[DFT-r2SCAN] 3R-CaGe₂: plasma frequency along the a axis = 1.6 eV, c-axis plasma frequency = 2.3 eV
[DFT-r2SCAN] Sc₅Ge₃ (space group P6₃/mcm, #193): plasma frequency along the a axis = 1.7 eV, c-axis plasma frequency = 1.7 eV
[DFT-r2SCAN] L12 MgAg₃: ħΩ_p = 9.0 eV, RMS Fermi speed = 1.39 ×10⁶ m/s, D(EF) including both spins = 0.28 per eV per atom, electron-phonon coupling strength = 0.20, electron–phonon transport coupling constant λtr = 0.21, phonon energy at which the cumulative transport electron-phonon coupling reaches half its total = 11 meV
[DFT-r2SCAN] TbRu₂Si₂ (space group I4/mmm, #139): ħΩ_p = 4.8 eV, RMS Fermi speed = 0.59 ×10⁶ m/s, D(EF) including both spins = 0.41 per eV per atom, electron-phonon coupling strength = 0.29, electron–phonon transport coupling constant λtr = 0.31, phonon energy at which the cumulative transport electron-phonon coupling reaches half its total = 16 meV